Simulation summary

PBE gives CrO6W in P4/mmm an E_f of -1.65 eV per atom. LDA predicts that MgZnTe2 in P-4m2 has a computed band gap of 1.42 eV. SevenNet-0 (machine-learned potential) predicts that TaNbMoP3 in R3 (+1.6% biaxial strain in the (10-10) plane, other dimensions held) has a strain energy of 11.05 meV/atom and a mean biaxial stress (tension positive) of 6.826 GPa. PBE+U predicts that V2Co2O3F9 in C2 has an E_f of -2.46 eV per atom. CHGNet 0.3.0+D3(BJ) (machine-learned potential) gives ordered Cd0.5Zn0.5S0.5Se0.5 in P3m1 a bulk modulus B of 60 GPa. PBE predicts that C3GePb3Sn in Pm (under biaxial strain of -1% in the (100) plane) has a DOS near E_F (about ±0.2 eV) of 0.202 states/eV per atom, a strain energy of 1.969 meV/atom and a mean biaxial stress (tension positive) of -1.439 GPa. PBE predicts that CoCu3 in Pmmm (remark: doubtful: it includes the strain energy of another functional's geometry) has an E_f of 0.15 eV per atom. Experimentally, unstrained Sn2P2O7 (phase not stated) has a density of 4.009 g/cm³ (amorphous powder). PBEsol gives alpha-stannous pyrophosphate (under biaxial strain of +3% in the (001) plane) a lattice parameter along the a axis of 5.360 angstrom, a lattice constant b of 9.999 angstrom, a c lattice constant of 7.281 angstrom, a mass density of 3.883 g/cm^3, a mean nearest-neighbour distance of 1.648 angstrom and a shortest center-to-vertex distance in the Sn coordination polyhedron of 2.150 angstrom. PBE+U predicts that FeLi5O16Ti6 in Pm has a net magnetic moment μ of 0.18 μB/atom. LDA predicts that Al5GaSb6 in Pm (remark: doubtful: it includes the strain energy of another functional's geometry) has an E_f of -0.15 eV per atom. vdW-DF-cx predicts that AlB7Sb8 in P-6m2 (remark: doubtful) has a DOS near E_F (about ±0.4 eV) of 0.101 states/eV per atom. optB86b-vdW gives TiGe2TaO6 in Fm-3m a computed band gap of 0.00 eV.